SnMgSSe, sheet, +1.5% biaxial strain in its plane by PET-OMat-S (machine-learned potential) -> lowest optical phonon at the zone centre (negative if imaginary) 29.73 cm⁻¹
PdSiS (Pca21) by PET-OMat-S (machine-learned potential) -> lowest optical phonon at the zone centre (negative if imaginary) 119.0 cm⁻¹
Al₃Mo₂Cu (P4/mmm) by HSE06 -> lowest optical phonon at the zone centre (negative if imaginary) 77.48 cm⁻¹
Co₄Pt₃Ni₃ (P3m1) by PET-OMat-S (machine-learned potential) -> lowest optical phonon at the zone centre (negative if imaginary) 28.17 cm⁻¹
TiSiC₂ (P6₃mc) by PBEsol -> lowest optical phonon at the zone centre (negative if imaginary) 75.72 cm⁻¹
Be₃Zn₃Se₄Te₂ (P3m1) by SevenNet-0 (machine-learned potential) -> lowest optical phonon at the zone centre (negative if imaginary) 29.90 cm⁻¹
Nb₂Rh₂TlSb (I4̄2d) by PBEsol -> lowest optical phonon at the zone centre (negative if imaginary) 76.47 cm⁻¹
Ba3Ta2O3S4 (P63) by CHGNet 0.3.0 (machine-learned potential) -> lowest optical phonon at the zone centre (negative if imaginary) 29.32 cm⁻¹
Cs₃ErV₂O₈ (P3̄m1) by PET-OMat-S (machine-learned potential) -> lowest optical phonon at the zone centre (negative if imaginary) 10.81 cm⁻¹
Pt₆HfGe₄ (P6̄m2) by PBEsol -> lowest optical phonon at the zone centre (negative if imaginary) 41.75 cm⁻¹
Mg₂BeZn₂Te₅ (I4̄m2) by PET-MAD-S 1.6 (machine-learned potential) -> lowest optical phonon at the zone centre (negative if imaginary) 42.63 cm⁻¹
SrCaMgSi₇ (P4̄m2) by PET-OMat-S (machine-learned potential) -> lowest optical phonon at the zone centre (negative if imaginary) -51.61 cm⁻¹